Calculated properties

a free-standing (110) film of 6 cation layers cut from tetragonal (P42/nmc) Hf0.5Zr0.5O2, indexed on a 3.6 × 3.6 × 5.2 Å cell, Hf and Zr in alternate planes, at -3% biaxial strain, bare; r2SCAN+rVV10 (remark: not checked against measurements; it may have no barrier to the lower form; only metastable); mean nearest-neighbor cation–anion distance in cation layer 1 from the surface (two-face average) 2.052 angstrom; mean nearest-neighbor cation–anion distance in cation layer 2 from the surface (two-face average) 2.131 angstrom; mean nearest-neighbor cation–anion distance in cation layer 3 from the surface (two-face average) 2.144 angstrom
polar o-phase (Pca21) ZrO2 (101) film with 12 layers of metal ions and vacuum on both sides, Ps along c, 1 × (OH⁻ on the + face, H⁺ on the − face) adsorbed per cell of area 37 Å²; r2SCAN+rVV10 (remark: not checked against measurements); mean nearest-neighbor cation–anion distance in cation layer 1 from the polarization's positive face 2.085 angstrom; mean nearest-neighbor cation–anion distance in cation layer 2 from the polarization's positive face 2.175 angstrom; mean nearest-neighbor cation–anion distance in cation layer 3 from the polarization's positive face 2.160 angstrom; mean nearest-neighbor cation–anion distance in cation layer 4 from the polarization's positive face 2.150 angstrom; mean nearest-neighbor cation–anion distance in cation layer 5 from the polarization's positive face 2.149 angstrom; mean nearest-neighbor cation–anion distance in cation layer 6 from the polarization's positive face 2.148 angstrom
m-HfO2 (110) slab in vacuum (P21/c, 8 cation layers), peroxide-type oxygen adsorption on both sides, 1 O per side per 38 Å² cell; r2SCAN+rVV10 (remark: not checked against measurements); mean nearest-neighbor cation–anion distance in cation layer 1 from the surface (two-face average) 2.087 angstrom; mean nearest-neighbor cation–anion distance in cation layer 2 from the surface (two-face average) 2.140 angstrom; mean nearest-neighbor cation–anion distance in cation layer 3 from the surface (two-face average) 2.118 angstrom; mean nearest-neighbor cation–anion distance in cation layer 4 from the surface (two-face average) 2.121 angstrom